Computed values

monoclinic Ba6AsSe3S2 (space group No. 12)
functional: r2SCAN+rVV10
bandgap pressure coefficient αP: -11.4 meV/GPa
calculated slope of Eg versus the natural logarithm of volume: 0.46 eV
calculated hydrostatic deformation potential of the lowest direct gap (dE/d ln V): 0.45 eV
d ln μ/d ln V of the magnetic moment μ: 0.12
bulk modulus: 40.6 GPa

triclinic lead vanadium fluoride PbVF7 (space group No. 2)
functional: r2SCAN+rVV10
first-neighbor distance r(V–F): 1.76 angstrom
first-neighbor distance r(Pb–F): 2.29 angstrom

tetragonal ZrNiBN (space group No. 129)
functional: r²SCAN
remark: metallic, and in good metals electrons carry most of the heat
ratio of bulk to shear moduli (K/G): 1.69
P-wave velocity VP: 8.00 km s⁻¹
transverse elastic wave velocity vt: 4.60 km s⁻¹
Debye sound velocity vD: 5.11 km s⁻¹
characteristic Debye temperature Θ: 702 K
minimum phonon thermal conductivity: 2.0 W/mK

ScHf2AuN (space group P4/mmm)
functional: r²SCAN
Sc 3d orbital occupancy per atom: 1.8
normalized first moment of the occupied Sc 3d projected density of states about EF: -2.44 eV
Hf 5d orbital occupancy per atom: 2.9
normalized first moment of the occupied Hf 5d projected density of states about EF: -2.71 eV
Au 5d orbital occupancy per atom: 9.5
normalized first moment of the occupied Au 5d projected density of states about EF: -5.14 eV

Tl3Mn2SnBr9 (space group P-3m1)
functional: r2SCAN+U+rVV10
average volume per atom: 32.3 Å³/atom

Na2NiPtO4 (space group P2/m)
functional: HSE
largest unsigned sphere-projected magnetic moment among nickel sites: 1.71 μB

Y2SnSi (space group P21/m)
functional: r²SCAN
average atomic basin volume of yttrium from Bader analysis: 17.5 Å3
average atomic basin volume of tin from Bader analysis: 34.0 Å3
average atomic basin volume of silicon from Bader analysis: 29.8 Å3

monoclinic iron cobalt phosphide FeCoP2 (space group No. 11)
functional: r²SCAN
(ρλ)_max (worst transport axis): 41.2 ×10⁻¹⁶ Ω m²

trigonal K2SnAs2S6 (space group No. 147)
functional: r2SCAN+rVV10
unsigned quadrupole coupling constant (QCC) of S: 24.9 MHz
S NQR frequency ν_NQR (highest line): 14.3 MHz

NaLi2VS4 (space group I-42m)
functional: r²SCAN
ΔE_hull: 21 meV/atom
cohesive energy Ec: 3.83 eV/atom
D_calc: 2.05 g cm⁻³

orthorhombic intermetallic BaSr2Au4 (space group No. 71)
functional: r²SCAN
average QTAIM charge of Ba: 1.37 e
average QTAIM charge of Sr: 1.38 e
average QTAIM charge of Au: -1.03 e

tetragonal intermetallic CeNiGa6 (space group No. 123)
functional: r²SCAN
largest sphere-integrated spin magnetic moment: 0.98 μB

Ba3PdZn3 (space group C2/m)
functional: r²SCAN
heat of formation: -0.32 eV/atom

monoclinic barium carbonate (BaCO3) (space group No. 15)
functional: r2SCAN shifted to the HSE06 gap
long-wavelength refractive index: 1.63
ion-clamped dielectric constant: 2.66
RI at 589 nm: 1.64
birefringence Δn at long wavelengths: 0.144
birefringence (λ = 589 nm): 0.151
Abbe value: 62
experiment: BaCO3 (Pnma): refractive index = 1.6 (pigment); BaCO3 (witherite, Pnma): size of the birefringence = 0.148 (single crystal, at 589 nm)

La2MgInN (space group P4/mmm)
functional: r²SCAN
average volume per atom: 24.0 Å³/atom

rhombohedral zirconium tin selenide Zr4SnSe8 (space group No. 166)
functional: r2SCAN+rVV10
average volume per atom: 26.3 Å³/atom

Ca5PdGa2 (space group I4/mcm)
functional: r²SCAN
real part of the dielectric function at 633 nm: -8.1
imaginary part of the dielectric constant at a wavelength of 633 nm: 14

KSbBr6 (space group P42/m)
functional: r2SCAN+rVV10 shifted to the HSE06 gap
calculated absorption onset relative to the band gap: 0.25 eV
energy at which direct absorption first reaches 10 per micrometre: 2.44 eV
coefficient of direct absorption for 589 nm light: 0.00 per μm
theoretical maximum power conversion efficiency of a 0.5 μm thick solar cell from direct absorption: 14.7 %

monoclinic strontium manganese tin oxide Sr2Mn2SnO8 (space group No. 12)
functional: r2SCAN+U shifted to the HSE06 gap
energy at which direct absorption first reaches 1 per micrometre: 3.70 eV
calculated absorption onset relative to the band gap: 0.36 eV
energy at which direct absorption first reaches 10 per micrometre: 4.11 eV
coefficient of direct absorption for 589 nm light: 0.00 per μm
theoretical maximum power conversion efficiency of a 0.5 μm thick solar cell from direct absorption: 0.9 %

orthorhombic intermetallic TiV4Al (space group No. 65)
functional: r²SCAN
average atomic basin volume of titanium from Bader analysis: 11.9 Å3
average atomic basin volume of vanadium from Bader analysis: 14.9 Å3
average atomic basin volume of aluminum from Bader analysis: 17.3 Å3

trigonal intermetallic BaMgPd2Zn2 (space group No. 164)
functional: r²SCAN
zz component of the Ba electric-field-gradient tensor in its principal axis system: -11.2 ×10²¹ V/m²
asymmetry parameter η of the Ba EFG tensor: 0.00
unsigned quadrupole coupling constant (QCC) of Ba: 63.7 MHz
Ba NQR frequency ν_NQR (highest line): 31.8 MHz
zz component of the Mg electric-field-gradient tensor in its principal axis system: 0.96 ×10²¹ V/m²
asymmetry parameter η of the Mg EFG tensor: 0.00

orthorhombic cesium lithium arsenide CsLi2As (space group No. 59)
functional: r2SCAN+rVV10
average volume per atom: 26.4 Å³/atom

Ni3GaTe2 (space group P63/mmc)
functional: r2SCAN+rVV10
average atomic basin volume of nickel from Bader analysis: 11.9 Å3
average atomic basin volume of gallium from Bader analysis: 12.3 Å3
average atomic basin volume of tellurium from Bader analysis: 30.1 Å3

rhombohedral intermetallic CuAu4ZnAl2 (space group No. 166)
functional: r²SCAN
first-neighbor distance r(Au–Al): 2.67 angstrom
first-neighbor distance r(Au–Zn): 2.71 angstrom
first-neighbor distance r(Cu–Au): 2.72 angstrom

monoclinic tantalum nickel phosphide Ta2NiP (space group No. 11)
functional: r²SCAN
heat of formation: -0.76 eV/atom

hexagonal intermetallic Zr3Ir2AuAl3 (space group No. 189)
functional: r²SCAN
compression modulus: 165 GPa

trigonal rubidium barium molybdenum fluoride RbBaMoF6 (space group No. 163)
functional: r2SCAN+U
F 2p orbital occupancy per atom: 5.7
occupied F 2p band centre relative to the VBM: -4.06 eV

Ba2AuIn3Sn4 (space group P-4m2)
functional: r²SCAN
CIELAB lightness L*: 80
a* value: 2
b*: 0.00
CIELAB chroma: 2

TlCo3O6 (space group C2/m)
functional: r2SCAN+U
bandgap pressure coefficient αP: 30.0 meV/GPa
calculated slope of Eg versus the natural logarithm of volume: -4.09 eV
calculated hydrostatic deformation potential of the lowest direct gap (dE/d ln V): -3.58 eV
bulk modulus: 136 GPa

tetragonal strontium scandium tin oxide Sr2Sc2Sn2O (space group No. 139)
functional: r²SCAN
unsigned quadrupole coupling constant (QCC) of O: 0.703 MHz
O NQR frequency ν_NQR (highest line): 0.211 MHz

triclinic thallium mercury indium bromide TlHg2InBr4 (space group No. 1)
functional: r2SCAN+rVV10
heat of formation: -0.65 eV/atom

Li3Ba2MgBi4 (space group P-4m2)
functional: r2SCAN+rVV10
ε2^inter(3 eV): 17
ε2^inter(5 eV): 5.7